DFT results

| Crystal | Space group | System | Theory | Remark | Result |
|---|---|---|---|---|---|
| ordered In₀.₂₅Ga₀.₂₅Al₀.₅N | Cm, monoclinic | neutral Ga on the In site (GaIn) (site 1 of 2), 32 atoms per supercell, pure elements as reference | DFT-PBEsol | - | formation energy -1.42 eV |
| hcp Rh | P63/mmc | - | DFT-PBEsol | doubtful | mean Fermi velocity ⟨vF⟩ 3.904 10⁵ m/s |
| Si₄GeC₃ | P4̄3m, cubic | neutral C on the Ge site (CGe), 32 atoms per supercell, pure elements as reference | DFT-PBE | doubtful: it includes the strain energy of another functional's geometry | formation energy -3.48 eV |
| InSbSe₃ | - | 2D form | DFT-r2SCAN | - | cell parameter a 4.019 Å; geometric thickness (center to center of the outermost atoms) 6.552 Å |